Computed values

## SnSiC2 in P63mc
PBE+D3(BJ) results
frequency of the lowest Γ-point optical mode (negative values denote imaginary frequencies): 84.84 cm⁻¹

## SiO2 (silicon dioxide) in #141, uniaxial [100] strain of -0.8%
non-SCC DFTB (tight binding) results
frequency of the lowest Γ-point optical mode (negative values denote imaginary frequencies): 383.9 cm⁻¹

## GeSi3 in #160, (0001)-plane biaxial strain: +2%, cell clamped out of plane
PET-OMat-S (machine-learned potential) results
frequency of the lowest Γ-point optical mode (negative values denote imaginary frequencies): 99.33 cm⁻¹

## AlBiInP in #160
PET-MAD-S 1.6 (machine-learned potential) results
frequency of the lowest Γ-point optical mode (negative values denote imaginary frequencies): 54.24 cm⁻¹

## IrMo5NbPt in #25
PET-OMat-S (machine-learned potential) results
frequency of the lowest Γ-point optical mode (negative values denote imaginary frequencies): 81.77 cm⁻¹

## Al4PSb3 in P-4m2, +4.5% shear strain between [001] and [110]
PET-MAD-S 1.6 (machine-learned potential) results
frequency of the lowest Γ-point optical mode (negative values denote imaginary frequencies): 60.44 cm⁻¹

## AsGaPSb in #6
PET-MAD-S 1.6 (machine-learned potential) results
frequency of the lowest Γ-point optical mode (negative values denote imaginary frequencies): 30.17 cm⁻¹

## BF2Hg2O3Rb in #155
SevenNet-l3i5 (machine-learned potential) results
frequency of the lowest Γ-point optical mode (negative values denote imaginary frequencies): -48.06 cm⁻¹

## Sr2NF (strontium nitride fluoride) in #166
optB88-vdW results
frequency of the lowest Γ-point optical mode (negative values denote imaginary frequencies): 111.8 cm⁻¹

## GeO4Zr in #65
SevenNet-l3i5 (machine-learned potential) results
frequency of the lowest Γ-point optical mode (negative values denote imaginary frequencies): 139.4 cm⁻¹

## ZrSiO4 (zirconium orthosilicate) in #186
PBE results
frequency of the lowest Γ-point optical mode (negative values denote imaginary frequencies): 22.13 cm⁻¹

## rutile ferrous fluoride in #136, shear strain of +1.12% between the [110] and [001] directions
MACE-MPA-0 (machine-learned potential) results
frequency of the lowest Γ-point optical mode (negative values denote imaginary frequencies): 71.69 cm⁻¹

## HfZrTiO6 in Imm2
MACE-MPA-0 (machine-learned potential) results
frequency of the lowest Γ-point optical mode (negative values denote imaginary frequencies): -133.5 cm⁻¹

## 3R-indium(II) selenide, uniaxial [0001] strain of +2%
PBE+D3(BJ) results
frequency of the lowest Γ-point optical mode (negative values denote imaginary frequencies): 37.87 cm⁻¹

## Au5Li3 in #156
PET-OMat-S (machine-learned potential) results
frequency of the lowest Γ-point optical mode (negative values denote imaginary frequencies): 16.69 cm⁻¹

## AlB4Fe4Ga in #65
MACE-MPA-0 (machine-learned potential) results
frequency of the lowest Γ-point optical mode (negative values denote imaginary frequencies): 142.0 cm⁻¹

## GeSi in #160, (0001)-plane biaxial strain: +2.4%, cell clamped out of plane
PET-MAD-S 1.6 (machine-learned potential) results
frequency of the lowest Γ-point optical mode (negative values denote imaginary frequencies): 104.1 cm⁻¹

## C4NbTa2V in #25
PET-OMAD-S (machine-learned potential) results
frequency of the lowest Γ-point optical mode (negative values denote imaginary frequencies): 75.13 cm⁻¹

## Al2AsInSb2 in #8
LDA results
frequency of the lowest Γ-point optical mode (negative values denote imaginary frequencies): 51.29 cm⁻¹

## Al2BaO6Sn in #44
rigid-ion Morse (force field) results
frequency of the lowest Γ-point optical mode (negative values denote imaginary frequencies): -91.54 cm⁻¹

## SbScSe2Te in #160
optB88-vdW results
frequency of the lowest Γ-point optical mode (negative values denote imaginary frequencies): 46.94 cm⁻¹

## 4H-germanium carbide
PBEsol results
frequency of the lowest Γ-point optical mode (negative values denote imaginary frequencies): 114.6 cm⁻¹
one-third of the trace of the high-frequency dielectric tensor: 8.016
orientationally averaged refractive index in the long-wavelength limit: 2.831
birefringence (ne − no): 0.043

## zinc blende ZnO, +1% equibiaxial strain in (111)
PET-MAD-S 1.6 (machine-learned potential) results
frequency of the lowest Γ-point optical mode (negative values denote imaginary frequencies): 380.4 cm⁻¹

## N3Sc2Y in #164, uniaxial [0001] strain of -1%
PBEsol results
frequency of the lowest Γ-point optical mode (negative values denote imaginary frequencies): 157.6 cm⁻¹

## CV2 in #164
GFN1-xTB (tight binding) results
frequency of the lowest Γ-point optical mode (negative values denote imaginary frequencies): 148.4 cm⁻¹

## Au8Mg3Pd in #115
SevenNet-l3i5 (machine-learned potential) results
frequency of the lowest Γ-point optical mode (negative values denote imaginary frequencies): -48.19 cm⁻¹

## L12 TiCo3 in Pm-3m
PBEsol results
frequency of the lowest Γ-point optical mode (negative values denote imaginary frequencies): 190.1 cm⁻¹

## Hg2SeTe in #156
PET-OMat-S (machine-learned potential) results
frequency of the lowest Γ-point optical mode (negative values denote imaginary frequencies): 21.02 cm⁻¹

## Ag2AsBiO6 in #146
MACE-MPA-0 (machine-learned potential) results
remark: doubtful: it relaxed to a cell whose proportions differ from the given one's by over 8%
frequency of the lowest Γ-point optical mode (negative values denote imaginary frequencies): 51.20 cm⁻¹

## Cu2InO4Sc in #164, +2% equibiaxial strain in (0001)
r2SCAN results
frequency of the lowest Γ-point optical mode (negative values denote imaginary frequencies): 42.84 cm⁻¹

## CoCu3MnPd3 in #25
SevenNet-l3i5 (machine-learned potential) results
frequency of the lowest Γ-point optical mode (negative values denote imaginary frequencies): 79.81 cm⁻¹

## Al4As3P in #38, shear strain of +5.4% between the [001] and [010] directions
PBE results
frequency of the lowest Γ-point optical mode (negative values denote imaginary frequencies): 73.90 cm⁻¹